Calculated properties

Hf6ZnBi2 in No. 189 | r2SCAN meta-GGA (remark: metallic, and in good metals electrons carry most of the heat) | K/μ: 1.90 | longitudinal speed of sound: 3.87 km/s | shear-wave speed cs: 2.15 km/s | average speed of sound: 2.40 km/s | Debye temp.: 255 K | minimum lattice thermal conductivity κ_min: 0.58 W m⁻¹ K⁻¹
C9H25NOPbSi2 in No. 2 | r2SCAN+rVV10 | K/μ: 2.32 | longitudinal speed of sound: 2.69 km/s | shear-wave speed cs: 1.41 km/s | average speed of sound: 1.57 km/s | Debye temp.: 220 K | minimum lattice thermal conductivity κ_min: 0.67 W m⁻¹ K⁻¹